First-principles data

* clean Cu(111) surface, reaction Ru(EtCp)2 → C14H17Ru* + H* (by C-H scission; Ru(EtCp)2 = bis(ethylcyclopentadienyl)ruthenium) at a full inhibitor layer of methanesulfonic acid (bound by MeSO3H → CH3SO3* + ½ H2; 5.4 per nm²), less one molecule per cell,, in-plane cell area 1.48 nm², pressure of the gas 10 Pa: transition-state theory on r²SCAN+rVV10 (remark: not checked against measurements; assumes that the H is carried off; the inhibitors move aside, over an unknown barrier; the reference layer relaxed to a lower form; with estimated vibrations) log10 of net reaction events per site per second at 150 °C, disregarding competing reactions -10.2, log10 of net reaction events per site per second at 250 °C, disregarding competing reactions -8.3, log10 of net reaction events per site per second at 350 °C, disregarding competing reactions -7.0
* splitting of a free GaH3(AsH3) molecule into neutral GaH2(AsH3) and H fragments: B2GP-PLYP-D3(BJ)//ωB97X-D3(BJ) (remark: not checked against measurements) bond cleavage energy at 0 K 3.38 eV
* gas-phase dissociation Si(nPr)Cl3 → Si(nPr)Cl2 + Cl: PBE0-D3(BJ)//ωB97X-D3(BJ) (remark: not checked against measurements) bond cleavage energy at 0 K 4.69 eV
* TiSi2 [Fddd, no. 70], F interstitial migration, slowest diffusion axis, ∥ [010], shortest cell edge a, longest c: RPBE + harmonic transition-state theory on rescaled r²SCAN geometries and vibrations (remark: not checked against measurements; most of the impurity would be trapped at vacancies, so a measured diffusivity would be lower) log₁₀[D(100 °C)/(m² s⁻¹)] -13.2, log₁₀[D(400 °C)/(m² s⁻¹)] -10.3, log₁₀[D(800 °C)/(m² s⁻¹)] -9.1, activation energy for diffusion from the Arrhenius slope at 400 °C 0.47 eV, log10 of the diffusion pre-exponential factor D0 (m²/s) at 400 °C -6.9
* clean Ru(0001) surface, reaction Hf(NMe2)4 → C8H23HfN4* + H* (by C-H scission; Hf(NMe2)4 = tetrakis(dimethylamido)hafnium) at a full inhibitor layer of hexafluoroacetylacetone (enol) (bound by Hhfac → C5HO2F6* + ½ H2; 2.5 per nm²), simulation cell cross-section 1.57 nm²: r²SCAN+rVV10 (remark: not checked against measurements; a product has no bond to the surface, and might desorb; the inhibitors move aside, over an unknown barrier) E(adsorbed products) − E(separated reactants) -1.17 eV
* the reaction NiCl2* + SiCl3* → NiCl* + SiCl4* on Ni/Si-terminated NiSi(111): RPBE//rev-vdW-DF2 (remark: a lower minimum lies just before the saddle; further bonds break past the saddle) energy barrier measured from the isolated adsorbed reactants 0.62 eV
* amorphous Ga-Zn oxide (Ga:Zn = 1:5), O atom (of a hydroxyl; neighbours Zn at 2.05 Å (which has 4 O), Zn at 2.06 Å (3 O), Zn at 2.22 Å (4 O); H at 0.975 Å; 0.98 Å from the defect) at an O vacancy holding two H (charge +2; as one H on metal and a hydroxyl; the missing O was bonded to 4 Zn; nearest metals Zn at 2.1 Å, Zn at 2.2 Å, Zn at 2.3 Å, Zn at 2.8 Å and Zn at 3.7 Å): r2SCAN meta-GGA (remark: not checked against measurements; a learned potential made the glass; without the cell's charged background, about 0.2 eV higher per unit of positive charge; with the core hole its sign may differ) O 1s binding energy shift in the initial-state approximation, relative to the O mean in the pristine film 0.93 eV, ΔEB(O 1s, initial state) with respect to the same site in the defect-free cell 1.29 eV
* the gas-phase dissociation Sn(tBu)(NMe2)3 → Sn(NMe2)3 + tBu: ωB97M-V//ωB97X-D3(BJ) (remark: not checked against measurements) bond cleavage energy at 0 K 2.29 eV
* Zn-Sn co-doped wurtzite GaN with 4.17% Zn and 4.17% Sn on the cation sites, zero pressure, one Ga44Zn2Sn2N48 SQS: HSE06 hybrid DFT (remark: the same calculation in r2SCAN+rVV10 missed its lab check) in-plane optical dielectric constant (perpendicular to c) 5.18, electronic dielectric constant along [0001] 5.32
* layered hexagonal (held flat) GaN with Zn on 8.33% of the cation sites and O on 8.33% of the anion sites, stress-free, one quasi-random Ga44Zn4N44O4 cell: r2SCAN meta-GGA (remark: the same calculation in HSE06 missed its lab check) calculated VBM–CBM gap (counting any defect levels) 1.77 eV
* Al-site Si at the coincidence interface of Al3Sc(111) on O-terminated α-quartz SiO2(0001), solute coverage 1 atom per 0.87 nm², 3:4 coincidence cell, 30° rotation, SiO2 strained 1.7% and 1.7%: DFT (PBEsol) (remark: the same calculation in r2SCAN missed its lab check; an idealized interface, with no sites tried inside the SiO2; the partner has distorted; a lower structure may exist; the conductor would break within itself first; the fracture surfaces are metastable; the bare oxygen-rich face may have a lower form) Rice-Wang strengthening energy per solute atom (positive = strengthening, negative = embrittling), solute remaining on the Al3Sc surface -0.11 eV
* the aqueous cleavage of the Si-O bond of Si(OSiH3)2F-OSiH3 (a cluster model of SiO2) by water (helped by H2SO4), 3 further explicit waters, etchant at 1 mol/L, its parts already together, associative path: PBE0-D3(BJ)/SMD//B3LYP-D4 (remark: this method missed its lab check) relative free energy of the product complex (PC) at 25 °C, with the sum of the isolated reactants set to zero 39.5 kJ mol⁻¹
* amorphous InGaZnO4 with a low mass density of 5.24 g cm⁻³, O atom (bonded to 2 In and 1 Ga; to 1 In and 2 Ga without the defect; 1.96 Å from the defect) at an O vacancy (charge +2; the missing O was bonded to 2 In, 1 Ga and 1 Zn; nearest metals Zn at 1.9 Å, Ga at 2.0 Å, In at 2.3 Å, In at 3.1 Å and In at 3.6 Å): r2SCAN meta-GGA (remark: not checked against measurements; a learned potential made the glass; includes a lasting rearrangement of the glass; without the cell's charged background, about 0.2 eV higher per unit of positive charge; with the core hole its sign may differ) O 1s binding energy shift in the initial-state approximation, relative to the O mean in the pristine film -0.18 eV, ΔEB(O 1s, initial state) with respect to the same site in the defect-free cell -0.43 eV
* Ga-Zn-O in the amorphous phase (Ga:Zn at. ratio 5:1), Ga atom (bonded to 5 O; 3.20 Å from the defect) at interstitial H (charge -1; as H on metal; nearest metals Zn at 1.7 Å, Ga at 1.7 Å, Zn at 3.1 Å, Ga at 3.2 Å and Zn at 3.2 Å): HSE06 on r²SCAN geometries (remark: such values missed their lab check; a learned potential made the glass; usually not the lowest form at this charge; includes a lasting rearrangement of the glass) C_Q (e²qQ/h) of ⁷¹Ga 14.0 MHz
* alpha-quartz SiO2, O vacancy defect next to substitutional C on the Si site (Vac_O–C_Si), charge -1, spin 1/2, about C1 symmetry, nucleus: C with 2 O at 1.35 to 1.38 Å and 1 Si at 1.87 Å, part of the defect and with the most spin: DD-PBE0 on HSE06 geometries isotropic HFCC for ¹³C 116 MHz, ¹³C anisotropic hyperfine parameter b (A∥ = a + 2b) 76.4 MHz, Voronoi spin population of the atom 0.716 electrons
* amorphous HfO2 with 6.7 OH per nm², O atom (bonded to C and Si, and to Hf of the surface) of intact adsorbed SiMe3(OMe), coverage 0.84 per nm²: HSE06 ΔSCF on r²SCAN+rVV10 geometries (remark: not checked against measurements; one small patch, and a learned potential made the glass) core-level O 1s binding-energy shift (relative to O bonded to C and Si in gaseous SiMe3(OMe)) -0.21 eV
* the reaction cyclo[CH2CHCHCHCHCH]* → C6H6* + H* on Mo(110): r²SCAN+rVV10//rev-vdW-DF2 (remark: the same calculation in rev-vdW-DF2 missed its lab check) forward activation barrier from the adsorbed reactant 0.12 eV
* LiF(100), reaction Li(NMe3)* + F* → Li vacancy + LiF(NMe3)(g) at a top Li atom (originally bonded to 5 F), 1.18 nm² cell: ωB97M-V//r²SCAN+rVV10 (remark: not checked against measurements) etch product desorption energy 3.76 eV
* gas-phase reaction In(iPr-amd)3 → In(iPr-amd)2 + iPr-amd, iPr-amd: N,N'-diisopropylacetamidinato: ωB97M-V//PBE0-D3(BJ) (remark: not checked against measurements) bond dissociation enthalpy, ΔH_298 352.9 kJ mol⁻¹, ΔGr at 298 K and 1 bar 283 kJ mol⁻¹, ΔGr at 500 K and 1 bar 233 kJ mol⁻¹, ΔGr at 700 K and 1 bar 184 kJ mol⁻¹
* bare TiN(100) surface, reaction Mo(PhEt)2 → Mo(PhEt)* + PhEt* (Mo(PhEt)2 = bis(ethylbenzene)molybdenum) at a full inhibitor layer of 3-hexyne (bound by hexyne → C6H9* + ½ H2; 2.8 per nm²), less one molecule per cell,, simulation cell cross-section 1.78 nm²: rev-vdW-DF2//r²SCAN+rVV10 (remark: not checked against measurements; from a constrained structure, not a true saddle; the inhibitors move aside, over an unknown barrier) transition-state energy relative to the adsorbed state 1.82 eV
* gas-phase ion-pair formation e⁻ + WCl5(NCMe) → WCl5⁻ + MeCN⁺ + e⁻, NCMe: acetonitrile: B2GP-PLYP-D3(BJ)//ωB97X-D3(BJ) (remark: not checked against measurements) 0 K thermochemical threshold energy 9.70 eV
* organosilicate glass (SiCOH) with CH3/Si = 1 (Si22C22O33H66 model), one CO2 molecule: rev-vdW-DF2 on r²SCAN+rVV10 geometries (remark: not checked against measurements; the glass is a bond-switching model; in some cells a lower path may be missing, or one of the path's saddles is unconfirmed, so the barrier may be too low, or the gas only turns or shifts at the saddle) median Ea for permeation (highest transition state on the easiest route through the glass vs. the free gas, n = 5 cells) 0.14 eV, median percolation barrier for diffusion through 5 glass cells, each measured from its deepest site 0.46 eV
* the reaction CH3C(CH3)NH* → CH3C(CH3)N* + H* on N-terminated ε-TaN(10-11): harmonic transition-state theory on optB88-vdW//rev-vdW-DF2 (remark: the same calculation in rev-vdW-DF2 missed its lab check on barriers) log₁₀ of the forward rate constant kf (s⁻¹) at 200 °C -0.5, log₁₀ of the forward rate constant kf (s⁻¹) at 300 °C 2.0, log₁₀ of the forward rate constant kf (s⁻¹) at 400 °C 3.7, log10 of the reverse reaction rate per site in s⁻¹ at unit coverages and 300 °C -3.3, log10 of the reactive sticking probability at 300 °C 0.0
* dissociative electron attachment to gas-phase WCl4(NH2) yielding WCl3(NH2)⁻ + Cl: B2GP-PLYP-D3(BJ)//ωB97X-D3(BJ) (remark: not checked against measurements) 0 K thermochemical threshold energy 1.62 eV